clean TiN(100), reaction Mo(PhEt)2 → Mo(PhEt)* + PhEt* (Mo(PhEt)2 = bis(ethylbenzene)molybdenum) at a full inhibitor layer of butanethiol (bound by BuSH → C4H9S* + ½ H2; 5.6 per nm²), supercell area of 1.78 nm²
functional: r2SCAN+rVV10
remark: not checked against measurements; a structure isn't fully relaxed; from a constrained structure, not a true saddle; its electronic state is in doubt; the inhibitors move aside, over an unknown barrier; the reference layer relaxed to a lower form
surface reaction barrier starting from the adsorbed state: 10.03 eV